Al substituting for Ni at the coincidence interface of Si-terminated NiSi2(111) with Ti-terminated TiN(111), substituting on the most compressed Ni site, one solute atom per 0.88 nm², matched at 7:12 surface cells, rotated by 10.9°, TiN strained by -2.8% and -2.8%
functional: r2SCAN meta-GGA
remark: not checked against measurements; an idealized interface, with no sites tried inside the TiN; the solute relaxes over 1 Å off that site
segregation energy from a substitutional site in bulk NiSi2 (negative if bound): -0.26 eV

Co substituting for Ni at the Σ5 (310)[001] symmetric tilt grain boundary in fluorite NiSi2, one solute atom per 0.92 nm²
functional: r2SCAN meta-GGA
remark: not checked against measurements
segregation energy from a substitutional site in bulk NiSi2 (negative if bound) (most stable site): 0.16 eV